## freestanding (111)-oriented nonpolar Pbcn ZrO<sub>2</sub> thin film with a thickness of 5 cation layers, indexed with a = 5.0 Å, b = 5.6 Å, c = 5.2 Å, 2 × (O → NH) per 48 Å² on each surface
one-shot HSE06 on r²SCAN+rVV10 orbitals and geometries results
remark: not checked against measurements; the Pbcn crystal isn't quite a minimum; it may have no barrier to the lower form; sensitive to the arrangement of H; only metastable; the k-mesh can miss a band edge
EA (bulk band edge, mean of both faces): 1.62 eV

## adsorbed Ru monomer on the clean (001) surface of beta-Mo<sub>2</sub>N
rev-vdW-DF2 results
distance to the closest Mo atom at the transition state for the easiest surface hop: 2.26 angstrom
saddle-point height over the outermost atom of the clean surface, lowest-energy hopping path: 1.47 angstrom
Bader charge at the saddle point of the lowest-barrier hop: -0.26 e
Hirshfeld spin moment (absolute value) of the diffusing adatom at the top of the lowest hopping barrier: 0.00 Bohr magnetons

## (2×1)-reconstructed Si(100) surface with each dimer atom capped by a single F, etch step (*Si)2(*SiF)Si• + CH3Cl(g) → (*Si)2(*SiF)SiCl + CH3(g) (the dangling bond taking Cl from CH3Cl), 1.18 nm² surface cell
r²SCAN+rVV10 results
change in surface-normal dipole per cell at the TS vs. the pre-reaction surface (outward positive): 0.39 e Å
q<sub>Hirshfeld</sub>(reacting Si, TS): 0.05 e
q<sub>Hirshfeld</sub>(reacting C, TS): -0.06 e
q<sub>Hirshfeld</sub>(reacting Cl, TS): -0.03 e
outward dipole difference per cell, μ<sub>final</sub> − μ<sub>initial</sub>, between the surfaces after and before the step, with any gaseous product desorbed: -0.06 e Å

## NbAs in I4<sub>1</sub>md, #109, freestanding 1.18-nm-thick (001)-oriented thin film, 8-atomic-layer asymmetric slab, ordered F adsorption on the Nb-terminated top side at 8.3 × 10¹⁴ atoms/cm², 300 K, conduction along the high-conductance in-plane <100> axis
r²SCAN results
remark: not checked against measurements
ballistic conductance per unit width for a Fermi level shift of -0.2 eV: 8.90 G₀/nm
ballistic conductance per unit width for a Fermi level shift of -0.1 eV: 8.51 G₀/nm
ballistic conductance per unit width for a Fermi level shift of +0.1 eV: 5.91 G₀/nm
ballistic conductance per unit width for a Fermi level shift of +0.2 eV: 3.79 G₀/nm